First-principles data

[r2SCAN+D4] Hf2PSe2 in R-3m: heat of formation = -1.50 eV atom⁻¹
[r2SCAN meta-GGA] KMo2O8Pr in I-4: heat of formation = -2.61 eV atom⁻¹
[HSE06 hybrid DFT] B2CaGa2O7 in R32: heat of formation = -2.45 eV atom⁻¹
[r2SCAN meta-GGA] manganese mononitride (MnN) in F-43m: heat of formation = -0.44 eV atom⁻¹
[HSEsol] Cs12GaHg12Sb11Se36 in Cm: heat of formation = -0.62 eV atom⁻¹
[HSE06 hybrid DFT] hexagonal perovskite Ba5O15Ta4: heat of formation = -3.12 eV atom⁻¹
[r2SCAN+rVV10] BaCu2Zn3 in Cmcm: heat of formation = -0.19 eV atom⁻¹
[r2SCAN meta-GGA] rubidium tellurite (Rb2TeO3) in C2/m: heat of formation = -1.62 eV atom⁻¹